Simulation summary

Crystal  Case  Theory  Remark  Quadrupole coupling C_Q of ⁷¹Ga [MHz]  Field-gradient asymmetry η
a-InGaZnO4 obtained at a quenching rate of 270 K ps⁻¹  Ga atom (bonded to 4 O; 3.08 Å from the defect) at interstitial H (charge -1; as H on metal; nearest metals Ga at 1.7 Å, Zn at 1.8 Å, Zn at 2.6 Å, In at 3.0 Å and Ga at 3.1 Å)  r2SCAN meta-GGA  such values missed their lab check; a learned potential made the glass; usually not the lowest form at this charge  14.7  0.77